| Compound | Symmetry | System | Method | Remark | Fermi-contact hyperfine coupling a for silicon-29 [MHz] | Anisotropic HF interaction constant b for ²⁹Si (defined by A∥ = a + 2b) [MHz] |
|---|---|---|---|---|---|---|
| diamond cubic elemental silicon | - | substitutional antimony dopant adjacent to a substitutional zinc dopant (Sb(Si)–Zn(Si)), charge 0, spin 1/2, about Cs symmetry, nucleus: Si with 4 Si at 2.35 to 2.36 Å, 3.79 Å from the atom with the most spin, mean of 2 alike, the higher in isotropic coupling's size of 2 such | r2SCAN on HSE06 geometries | probably depends on the cell's size; the isotropic part lacks core polarization | -7.75 | -2.72 |
| α-quartz silicon(IV) oxide | - | aluminum at the silicon position adjacent to germanium at the silicon position (Al(Si)–Ge(Si)), charge 0, spin 1/2, about C1 symmetry, nucleus: Si with 4 O at 1.59 to 1.62 Å, 3.5 Å from the atom with the most spin | HSE | HSE06, which gave the structure, may spread the hole too far; the isotropic part lacks core polarization | 2.41 | -0.32 |
| 4H-carborundum | P6₃mc | oxygen at the carbon position adjacent to a missing carbon atom (O(C)–V(C)), 4H polytype, charge -1, spin 1/2, on the hexagonal site of C and the quasi-cubic site of C, about Cs symmetry, nucleus: Si with 3 C at 1.89 to 1.94 Å and 1 Si at 2.30 Å, 2.3 Å from the atom with the most spin | HSE | the isotropic part lacks core polarization | 25.0 | 1.74 |